First-principles data

r²SCAN+rVV10//rev-vdW-DF2 gives Co(CO)$_{4}$ on Al/Co-terminated CoAl(110) with 2.2 preadsorbed CH$_{3}$CH(CH$_{2}$)CH$_{3}$ per nm² (surface cell area 0.91 nm²) (remark: the same calculation in rev-vdW-DF2 missed its lab check on clean surfaces; it may split as it lands; the slab's lower magnetic state isn't used) an adsorption energy (negative if bound) of -4.38 eV.

r2SCAN gives an extra Rh atom in low-density amorphous SiO$_{2}$ (for q = +1, averaged over cells with only the lowest-energy site of each counted) (remark: this method missed its lab check; the glass is a bond-switching model) a distance from Rh to its nearest atom of 2.33 Å.

PBE0-D3(BJ)/SMD//B3LYP-D4 with 12 explicit outer waters gives the complexation reaction [MoO(OH)$_{3}$(H$_{2}$O)] + C$_{6}$H$_{6}$O$_{2}$ ⇌ [MoO(C$_{6}$H$_{4}$O$_{2}$)(OH)(H$_{2}$O)$_{2}$] + H$_{2}$O in aqueous medium (ligand, in any protonation state: catecholate) (remark: not checked against measurements, and ωB97M-V/SMD's mean absolute error on binding constants is 2.5 log units) a log10 of the equilibrium constant at 25 °C of 3.4.

harmonic transition-state theory on RPBE//rev-vdW-DF2 predicts that SiH$_{3}$OC(CH$_{3}$)(CHC(CH$_{3}$)(O))(ads) → SiH$_{2}$OC(CH$_{3}$)(CHC(CH$_{3}$)(O))(ads) + H(ads) on Ir(100) (remark: a lower, chelated state may have been missed; it probably has a faster way to split; the saddle is mainly another motion than the bond's breaking) has a log10 of the forward rate constant in s⁻¹ (200 °C) of 11.0, a log10 of the forward rate constant in s⁻¹ (300 °C) of 11.2 and a log10 of the forward rate constant in s⁻¹ (400 °C) of 11.4.